First-principles data

| crystal | symmetry | system | method | remark | result |
|---|---|---|---|---|---|
| amorphous Si3N4 surface with 4.3 NH2 nm⁻² and 4.3 NH nm⁻² | - | reaction [C4H10N]H* + RuO4 → [C4H10N]ORuO2(OH)* at a full inhibitor layer of butylamine (bound by BuNH2 → C4H11N*; 1.7 per nm²), less one molecule per cell,, 1.16 nm² supercell | r2SCAN+rVV10 | not checked against measurements; a higher saddle may lie on the way; a lower path may exist; an unconfirmed saddle; its edge-sharing tetrahedra may be unusually reactive; one patch of a glass that a learned potential made; the slab has a lower form | transition-state energy (relative to the separated reactants) 0.04 eV |
| scandium trialuminide | Pm-3m | superlattice intrinsic stacking fault on (111), displacement 1/3[-1-12], 3% out-of-plane tensile strain, constant-stress work term included | LDA on r2SCAN geometries | the same calculation in r2SCAN missed its lab check | fault energy 270 mJ/m² |
| m-zirconia | - | point defect F_i, total spin moment of 1 μB in the 0 charge state and 0 μB in the -1 charge state, with a metastable structure in the 0 charge state | DD-r2SCAN + one-dimensional multiphonon theory with HSE06 coupling | the host also self-traps holes; from an extrapolated curve; near or past the s-wave limit, so it only shows fast capture; such values missed their lab check badly, and real capture can be far faster | direct multiphonon capture cross-section at 300 K (hole capture at charge -1) 1.5e-13 cm² |
| a-Hf0.5Zr0.5O2/a-SiO2 stack | - | at interface 1 | r²SCAN | one small model of the interface; the same calculation in HSE06 missed its lab check | valence band offset (VBM of amorphous Hf0.5Zr0.5O2 less that of amorphous SiO2) 0.68 eV; conduction band offset (CBM of amorphous SiO2 less that of amorphous Hf0.5Zr0.5O2) 1.47 eV |